Simulation summary

With PET-MAD, Reuss's bound at 300 K, on a structure that the potential relaxed and DFT didn't, we obtain for tetragonal zinc difluoride a bulk modulus of 107 GPa. In experiments on it, the bulk modulus is 110.54 GPa (rutile, 298 K, adiabatic, Hill average of single-crystal constants, ultrasonic pulse).
Calculations on Cs2PdSe8 (No. 142) with HSE06+D3 yield a computed band gap of 2.09 eV.